Calculated properties

| compound | space group | case | theory | remark | result |
|---|---|---|---|---|---|
| Hf2NbVN4(010) | Cm | 6.2 Å film | optPBE-vdW | - | density of states within about 0.2 eV of the Fermi level 0.427 states/eV per atom |
| LaNb2Al4(100) | I4/mmm | 14.0 Å film | r²SCAN+SOC | - | density of states within about 0.2 eV of the Fermi level 0.655 states/eV per atom |
| LaAu2AgAl2 | P-3m1 | - | r²SCAN+SOC | - | density of states within about 0.2 eV of the Fermi level 0.460 states/eV per atom |
| VSn2(0001) | P6222 | 9.7 Å film | r²SCAN | - | density of states within about 0.2 eV of the Fermi level 0.484 states/eV per atom; spin polarisation near the Fermi level -46.59 %; largest spin moment on one atom 2.707 μB |
| WGe2(100) | Pnma | 12.7 Å film | TM | - | density of states within about 0.2 eV of the Fermi level 0.508 states/eV per atom |
| BaNiSn | P213 | (001) surface, 13.7 Å film | HSE | - | density of states within about 0.2 eV of the Fermi level 0.263 states/eV per atom |
| TaRuRhGa(100) | I-4m2 | 8.2 Å film | AM05 | - | density of states within about 0.2 eV of the Fermi level 0.724 states/eV per atom |
| Zr6N2O(001) | Pnnm | 14.6 Å film | HISS | - | density of states within about 0.2 eV of the Fermi level 0.404 states/eV per atom |
| Au2Cu2Sn3Bi(11-20) | P3m1 | 10.7 Å film | HSE | - | density of states within about 0.2 eV of the Fermi level 0.353 states/eV per atom |
| Ca2PdIn | P4/mmm | - | r²SCAN+SOC | - | density of states within about 0.2 eV of the Fermi level 0.443 states/eV per atom; mean Fermi velocity 6.997 10⁵ m/s |
| CaPd2GeSi | I4mm | - | HSEsol+SOC | - | density of states within about 0.2 eV of the Fermi level 0.418 states/eV per atom |
| NiWP2(10-10) | P63/mmc | 11.5 Å film | r²SCAN | - | density of states within about 0.2 eV of the Fermi level 0.416 states/eV per atom |
| Fe4Co | Fmmm | (010) surface, 7.9 Å film | HSE | - | density of states within about 0.2 eV of the Fermi level 0.341 states/eV per atom; spin polarisation near the Fermi level -41.28 %; largest spin moment on one atom 3.160 μB |
| V2MoAu(110) | P4/mmm | 6.6 Å film | GGA-PBEsol | - | density of states within about 0.2 eV of the Fermi level 1.145 states/eV per atom |
| Y2PtIn | P4/mmm | (110) surface, 12.5 Å film | r²SCAN+SOC | - | density of states within about 0.2 eV of the Fermi level 0.682 states/eV per atom |
| NbMo2(001) | I4/mmm | 19.1 Å film | LDA | - | density of states within about 0.2 eV of the Fermi level 1.051 states/eV per atom |
| CaAl4(100) | I4/mmm | 6.4 Å film | GGA-PBEsol | - | density of states within about 0.2 eV of the Fermi level 0.544 states/eV per atom |
| Ti5WGe2Si2(010) | Cmmm | 6.5 Å film | r²SCAN+SOC | - | density of states within about 0.2 eV of the Fermi level 0.754 states/eV per atom |
| MnFe4(0001) | R-3m | 12.1 Å film | HSE | - | density of states within about 0.2 eV of the Fermi level 0.300 states/eV per atom; spin polarisation near the Fermi level -40.26 %; largest spin moment on one atom 3.544 μB |
| ScRhPtIn | I-4m2 | - | HSE12s | - | density of states within about 0.2 eV of the Fermi level 0.225 states/eV per atom; mean Fermi velocity 9.032 10⁵ m/s |
| TiPd(110) | P4/mmm | 21.7 Å film | GGA-PBEsol | - | density of states within about 0.2 eV of the Fermi level 1.279 states/eV per atom |
| Ru4RhNi | P3m1 | (11-20) surface, 6.7 Å film | r²SCAN+rVV10 | - | density of states within about 0.2 eV of the Fermi level 1.381 states/eV per atom |
| ThZn4 | I4/mmm | (100) surface, 4.2 Å film | GGA-PBEsol | doubtful | density of states within about 0.2 eV of the Fermi level 0.668 states/eV per atom |
| BaIrPtGa2(100) | P4/nmm | 10.9 Å film | LDA | - | density of states within about 0.2 eV of the Fermi level 0.497 states/eV per atom |